Calculated properties

CoMoP2 [P63/mmc] by DFT-r2SCAN -> density of states within about 0.4 eV of the Fermi level 0.386 states/eV per atom
tetragonal MoIr$_8$ [I4/mmm, #139] by DFT-r2SCAN -> density of states within about 0.2 eV of the Fermi level 0.737 states/eV per atom
InAl3P2As2 [P3m1], neutral As vacancy (next to 4 Al), 32-atom cell by B3PW91 -> computed gap between filled and empty levels 0.000 eV
orthorhombic Cu$_2$NiO$_3$ [Pmmn, #59], (010)-oriented surface, 9.3 Å film by DFT-r2SCAN (remark: not the ground state) -> density of states within about 0.2 eV of the Fermi level 0.372 states/eV per atom, spin polarisation near the Fermi level 2.33 %